amorphous phase of InGaZnO₄, reaction In-O + H2O → In-OH + H-O of one molecule with one In-O bond, at one 2.09 Å bond picked as typical, with the attacked In bonded to 5 O, and the leaving O to 1 Ga, 1 Zn and 1 In at angles of 102° and 137° to the bond, in the product | r2SCAN+rVV10 (remark: a learned potential made the glass; other bonds change too; the attacked bond doesn't fully break; the search may have missed a lower form) | d(In–O) between the attacked and leaving atoms: 2.54 Å | In–O distance (attacked atom to the molecule's O): 2.25 Å | r(O_mol···H_transferred): 1.53 Å | leaving O–transferred H separation: 0.99 Å